amorphous InGaZnO4, In atom (bonded to 5 O; to 6 O without the defect; 2.52 Å from the defect) at an O vacancy holding one H (charge +1; as H on metal; the missing O was bonded to 1 In, 1 Ga and 1 Zn; nearest metals Ga at 2.0 Å, Zn at 2.0 Å, In at 2.5 Å, Zn at 3.2 Å and In at 3.4 Å) by HSE06 on r²SCAN geometries (remark: such values missed their lab check, which had only other elements; a learned potential made the glass) → ¹¹⁵In nuclear quadrupole coupling constant (C_Q) -163 MHz
4H-SiC(000-1), with one H on each top C atom, O atom (in OH; bonded to H, and to C of the surface) of reacted atomic O (turned into OH (with H from the slab, on C)), coverage 1.02 per nm² by r²SCAN on r²SCAN+rVV10 geometries (remark: other products may be lower) → Bader charge on O in the ground state -1.13 e, Bader charge of O with the core hole (hole charge included) -0.72 e, increase in the adsorbate's Bader electron population with the core hole (an overestimate of the charge transfer) 0.36
monoclinic ZrO2 (P2_1/c, No. 14), diffusion of interstitial Mn, path: the lowest for long-range travel along one line, charge +3 by r²SCAN (remark: a rival form or path lies close; the supercell may bias an open shell's anisotropy; not checked against measurements) → dE_m/dε for in-plane biaxial strain, (001) plane (ε > 0 in tension) 14 meV/%, strain sensitivity of the diffusion (migration) barrier, ∂Em/∂ε, uniaxial stress along [100], tension positive 47 meV/%
reaction Al(EtCp)Cl2* → Al(EtCp)Cl* + Cl* on Al/Co-terminated CoAl(110) by optB88-vdW//rev-vdW-DF2 (remark: the same calculation in rev-vdW-DF2 missed its lab check) → barrier height from the adsorbed reactant to the transition state 0.11 eV, apparent activation barrier, referenced to the gas-phase reactant -2.94 eV
an isolated pair of neutral Co and Sn atoms, lowest electronic state found, head-on collision, by centre-of-mass energy by scalar-relativistic PBE0 (remark: not checked against measurements) → r_min(E = 1 eV) 1.882 Å, r_min(E = 3 eV) 1.781 Å, r_min(E = 10 eV) 1.596 Å, r_min(E = 30 eV) 1.367 Å, r_min(E = 100 eV) 1.098 Å, r_min(E = 300 eV) 0.854 Å
gaseous IrCl3(OH), name: trichloro(hydroxo)iridium by binary-encounter-Bethe (BEB) theory on Hartree-Fock orbitals with an ωB97M-V threshold (remark: not checked against measurements; its ionization threshold is unsure; Hartree-Fock's electronic state may differ from DFT's) → ⟨σ_ion v⟩ for Maxwellian electrons at kT_e = 2 eV 1.6e-16 m³/s, ⟨σ_ion v⟩ for Maxwellian electrons at kT_e = 3 eV 1.8e-15 m³/s, ⟨σ_ion v⟩ for Maxwellian electrons at kT_e = 5 eV 1.5e-14 m³/s, ⟨σ_ion v⟩ for Maxwellian electrons at kT_e = 10 eV 8.8e-14 m³/s
SiO2 (amorphous, OH surface density 4.1/nm²), etch step (*O)SiF3 + PF3(g) → *OPF2 + SiF4(g) (PF3 breaking the last Si-O back bond; once the site has reacted with 2 HF), surface Si with pre-reaction bonds to F of 1.56, 1.57 and 1.57 Å and to O of 1.60 Å, of which the 1.60 Å one breaks, lateral cell area 1.45 nm² by r²SCAN+rVV10 (remark: one patch of a glass that a learned potential made; one site of one small amorphous model; the surface is metastable, as it has a lower form) → vacuum-aligned highest occupied level of the product slab, free of gaseous products -7.17 eV, E_LUMO − E_vac of the slab (after the step, any gaseous product desorbed) -1.92 eV, Δμ per cell along the outward normal (final minus initial surface, any gaseous product removed) -0.12 e Å
(2×1)-reconstructed silicon (100) surface with one hydrogen atom bonded to each dimer atom, recoil ejection of Si from the surface, kick along the outward normal to the Si atom, which has 4 Si-Si bonds to the surface and lies 2.61 Å below the highest atom, 1.18 nm² cell at 0 K, one trajectory after a recoil of 12.36 eV by r²SCAN molecular dynamics → Si kinetic energy perpendicular to the surface at 5.97 fs 10.77 eV, Si kinetic energy perpendicular to the surface at 12.64 fs 7.94 eV, Si kinetic energy perpendicular to the surface at 18.95 fs 6.39 eV, Si kinetic energy perpendicular to the surface at 27.7 fs 5.27 eV, Si kinetic energy perpendicular to the surface at 36.4 fs 4.55 eV, Si kinetic energy perpendicular to the surface at 46.03 fs 3.72 eV
free-standing (0001) film of 4 cation layers cut from hexagonal (P-3m1) La2O3, Miller indices referred to a 3.9 × 3.9 × 6.1 Å cell, 2×2 surface cell, 3 H2O adsorbed per 53 Å² cell on each surface by LDA on r²SCAN+rVV10 geometries (remark: the same calculation in r2SCAN+rVV10 missed its lab check; the film left that phase as it relaxed, and what it became depends on the search; the phase may yet survive in DFT) → total-energy change on adsorption per H2O added to the pristine slab (negative if stabilizing) -1.729 eV
Si–O bond scission by HF2⁻(aq) in the As-doped oxide cluster model Si(OH)3-OAs(OH)2, 3 extra explicit H2O, [etchant] = 1 M, associative pathway by PBE0-D3(BJ)/SMD//B3LYP-D4 (remark: this method missed its lab check; the change with temperature is unreliable) → base-10 logarithm of the per-bond Eyring rate in s⁻¹ at 80 °C and an etchant concentration of 1 mol L⁻¹ 3.6
gaseous TaHCl⁺, triplet, cation of: chlorohydridotantalum by B2GP-PLYP-D3(BJ)//ωB97X-D3(BJ) (remark: the singlet is spin-contaminated, so the true gap is probably about twice this) → triplet-to-singlet electronic energy change 0.23 eV
an O vacancy near the interface of amorphous HfO2 on amorphous InGaZnO4, 0.7 Å into the amorphous InGaZnO4 from interface 1, at a site bonded to 1 Hf + 1 In + 1 Zn by HISS (remark: one site in one model; the glass itself may hold the carrier; a nearby site is lower; a lower state of another sort isn't counted; a lower structure may be missing; the same calculation in HSE06 missed its lab check) → (+2/0) charge transition level above the VBM of amorphous InGaZnO4 3.10 eV
symmetric Ti3AlC(001)/a-HfO2/Ti3AlC(001) capacitor structure, at interface 1 by HSE06 (remark: one small model of the interface; run without spin; this method failed its lab check on electron barriers) → barrier for holes between the metal Fermi level and the oxide valence band edge 4.36 eV
pristine TiN(100), ordered monolayer of the phosphonic acid C4H11O3P (R-PO(OH)2 → RPO3* + H2, R = butyl), 3.74 molecules/nm², 1 per cell by BEEF-vdW on rev-vdW-DF2 geometries (remark: this kind of calculation missed its lab check; such changes were mostly too negative) → work function change upon coating 0.77 eV
amorphous gallium zinc oxide with an atomic Ga:Zn ratio of 1:1, O vacancy (charge +1; the missing O was bonded to 1 Ga and 2 Zn; nearest metals Ga at 1.5 Å, Zn at 2.1 Å, Zn at 2.2 Å, Ga at 2.9 Å and Ga at 3.2 Å) by r²SCAN (remark: not checked against measurements; a learned potential made the glass; this form is never the stable one in HSE06) → standard deviation of the full EPR spectrum due to In, Ga and H hyperfine splittings 43.4 mT, standard deviation of the full EPR spectrum due to In, Ga and H hyperfine splittings excluding the largest-contributing nucleus 1.3 mT, unpaired-spin participation ratio relative to the cell size (about 160 atoms) 0.045
amorphous InGaZnO_x (In/Ga/Zn molar ratio 4/1/1), O atom (bonded to 3 In and 1 Zn; 3.89 Å from the defect) at interstitial H (charge -1; as a hydroxyl; nearest metals In at 2.4 Å, In at 2.5 Å, In at 2.8 Å, In at 2.9 Å and In at 2.9 Å) by r²SCAN (remark: not checked against measurements; a learned potential made the glass; it may ionize in a larger cell; metals trap two of the electrons, and in HSE06 such forms are almost never as stable as charge +1; includes a lasting rearrangement of the glass; without the cell's charged background, about 0.2 eV higher per unit of positive charge; with the core hole its sign may differ) → initial-state O 1s binding energy relative to the average for oxygen in the defect-free film 0.83 eV, initial-state ΔBE(O 1s) vs. the same atom without the defect 0.17 eV
gaseous GeHEt3, name: triethylgermane by ωB97M-V without VV10//ωB97X-D3(BJ) → permanent dipole moment 0.55 D
N occupying the oxygen site in amorphous 1:3:2 In-Ga-Zn oxide, for EF at the conduction band minimum and ½N2 and ½O2 reservoirs, at the oxygen site formerly bound to gallium at 1.84 and 1.85 Å and zinc at 1.99 Å by HSE06 (relaxed in HSE06) (remark: a learned potential made the glass; not checked against measurements, and a related check on crystals missed; one site in one model) → formation energy in charge state +1 5.71 eV, formation energy in charge state 0 4.52 eV, formation energy in charge state -1 3.54 eV
CH2CH* on Ir(111) by rev-vdW-DF2 (remark: this method missed its lab check; some starts fell apart, so it may be short-lived) → formation energy with CH4(g) and H2(g) as reference states 1.30 eV
cubic NiSi2 (Fm-3m, No. 225), freestanding 0.62 nm (111) film, 6 atomic planes, both surfaces ending in Si 0.78 Å above the adjacent Ni plane as cut, ordered H overlayer adsorbed on the upper surface at a coverage of 8 atoms nm⁻² by PBEsol on rescaled r²SCAN geometries → DOS(EF) normalised by the number of atoms in the conductor 0.727 states/(eV atom)
monoclinic HfO2, point defect Mo_Hf, charge -1, spin 3/2, about C1 symmetry, nucleus: Hf with 7 O at 2.05 to 2.24 Å, 3.16 Å from the atom with the most spin by r²SCAN on HSE06 geometries (remark: hardly checked against measurements for such a metal; the isotropic part lacks core polarization) → A_iso(¹⁷⁷Hf) 7.54 MHz, dipolar ¹⁷⁷Hf hyperfine coupling constant T (A∥ = a_iso + 2T) -0.16 MHz
reaction H2O* + O* → 2 OH* on Ni/Si-terminated NiSi(010) (axes b < a < c) by r²SCAN+rVV10//rev-vdW-DF2 (remark: not checked against measurements) → reaction energy relative to isolated adsorbed species, without coadsorbate interactions -0.68 eV
Cu2O(100) with 5.6×10¹⁴ cm⁻² bridging OH (copper native oxide model), MoCl5 adsorbed on a full inhibitor layer of (dimethylamino)trimethylsilane (bound by SiMe3(NMe2) + H* → SiC3H9* + C2H7N; 2.8 per nm²), 1.43 nm² supercell, gas pressure 10 Pa by transition-state theory on HSE06-D3(BJ)//r²SCAN+rVV10 (remark: not checked against measurements; its electronic state is in doubt; the adsorbed precursor is ionized, so this holds only at about one per cell; with estimated vibrations) → log10(θ) at adsorption-desorption equilibrium for the intact molecule, 400 °C, reactions ignored -7.5
aqueous reaction HF + H14Si9 (SMILES [SiH2]1[SiH]2[SiH2][SiH]3[SiH2][SiH]1[SiH2][SiH]3[SiH2]2) → H15FSi9 (SMILES F[SiH]1[SiH2][SiH]2[SiH2][SiH]([SiH3])[SiH2][SiH]1[SiH2]2), solutes in molecular (undissociated) form, 1 M in pure water, implicit solvation only by ωB97M-V/SMD//B3LYP-D4 (remark: checked against only a few measurements; the continuum hydrates HF too weakly) → free-energy change ΔG from reactants to products at 25 °C -68.8 kJ/mol, ΔrE (electronic) -97.0 kJ/mol